First-principles data

Formula	Space group	System	Functional	Remark	Configurational energy (Cmmm ordering taken as zero) [meV/atom]
ordered Mg0.5Zn0.5O	C2/m, no. 12	-	LDA	-	-2.489
TiNb	R-3m	-	rev-vdW-DF2	doubtful: it includes the strain energy of another functional's geometry	8.699
C1 N2 Ti3	Cmcm, no. 63	-	LDA	doubtful: it includes the strain energy of another functional's geometry	-0.398
Na3RbF4	Cmmm	Imma order with 42% unlike pairs	PBE+D3	-	-0.036